Simulation summary

Ge2Si (P-1), point defect Sn(Ge) (site 3 of 4), 1 in 16
functional: SevenNet-0 (machine-learned potential)
substitution energy E_sub: 0.37 eV

chalcopyrite CuInSe2 (I-42d), Sn substituting for In, 1 in 8
functional: LDA
remark: doubtful: it includes the strain energy of another functional's geometry
substitution energy E_sub: 1.07 eV

titanium aluminium carbide 312 MAX phase, vanadium on the Ti site (3-fold site), 1 in 24
functional: MACE-MPA-0 (machine-learned potential)
substitution energy E_sub: 0.51 eV

ScGaInSb3 (I4mm), point defect Hg(In), 1 in 5
functional: PBEsol
remark: doubtful: it includes the strain energy of another functional's geometry
substitution energy E_sub: 0.31 eV